DFT results

EAM (force field) gives monoclinic Al₁₂Co₂Ni (C2/m) (remark: doubtful: it relaxed to a cell whose proportions differ from the given one's by over 8%) a transverse sound velocity vt of the polycrystalline aggregate of 3.337 km s⁻¹ and a Debye temperature ΘD from the average sound velocity of 450.9 K. DFT (r2SCAN) predicts that tetragonal AlAs₄GaMgSn (I4̄) has a transverse sound velocity vt of the polycrystalline aggregate of 2.740 km s⁻¹ and a Debye temperature ΘD from the average sound velocity of 310.3 K. MEAM (force field) predicts that orthorhombic Ni₅Ti₃ (Amm2) has a transverse sound velocity vt of the polycrystalline aggregate of 2.879 km s⁻¹ and a Debye temperature ΘD from the average sound velocity of 409.8 K. SevenNet-0 (machine-learned potential) gives orthorhombic LaN₂Sn₃Y₅ (Imm2) a transverse sound velocity vt of the polycrystalline aggregate of 1.820 km s⁻¹ and a Debye temperature ΘD from the average sound velocity of 206.6 K. PET-MAD-S 1.6 (machine-learned potential) gives monoclinic Ba₆Ge₄In₃Zn (C2) a transverse sound velocity vt of the polycrystalline aggregate of 1.942 km s⁻¹ and a Debye temperature ΘD from the average sound velocity of 199.2 K. DFT-PBEsol predicts that tetragonal CaFeSn₃ (I4mm) has a transverse sound velocity vt of the polycrystalline aggregate of 1.661 km s⁻¹ and a Debye temperature ΘD from the average sound velocity of 194.6 K. DFT-PBEsol gives triclinic CdPb₂S₂Se (P1) (remark: doubtful: it relaxed to a cell whose proportions differ from the given one's by over 8%) a transverse sound velocity vt of the polycrystalline aggregate of 1.660 km s⁻¹ and a Debye temperature ΘD from the average sound velocity of 186.9 K. PET-OMAD-S (machine-learned potential) predicts that triclinic BiBrCdCl₅Rb (P1) has a transverse sound velocity vt of the polycrystalline aggregate of 1.099 km s⁻¹ and a Debye temperature ΘD from the average sound velocity of 113.9 K. DFT-PBEsol gives tetragonal C₃NNb₄Ru₄ (I4mm) a transverse sound velocity vt of the polycrystalline aggregate of 4.272 km s⁻¹ and a Debye temperature ΘD from the average sound velocity of 617.8 K. SevenNet-0 (machine-learned potential) gives monoclinic Cr₄Hf₃Ta₄Ti (P2/m) a transverse sound velocity vt of the polycrystalline aggregate of 1.711 km s⁻¹ and a Debye temperature ΘD from the average sound velocity of 224.7 K. PET-OMat-S (machine-learned potential) predicts that orthorhombic Au₂CuLa (Cmcm) has a transverse sound velocity vt of the polycrystalline aggregate of 1.437 km s⁻¹ and a Debye temperature ΘD from the average sound velocity of 172.6 K. PET-OMAD-S (machine-learned potential) gives monoclinic Cd₇Hg₂S₄Se₆Zn (Cm) a transverse sound velocity vt of the polycrystalline aggregate of 1.655 km s⁻¹ and a Debye temperature ΘD from the average sound velocity of 186.8 K.